We ran BEEF-vdW on the (110) face of Ag4CoSc5 [P4/mmm] (6.9 Å film) (remark: doubtful) and found that its spin polarisation of the electronic states near the Fermi level is 8.08 %.

We ran r²SCAN on a (110) film of MgMnRhPt (about 9 Å thick, with Li for the outermost Mg) and found that its spin polarisation of the electronic states near the Fermi level is -9.93 % and its largest local spin magnetic moment μ_spin is 4.273 μ_B.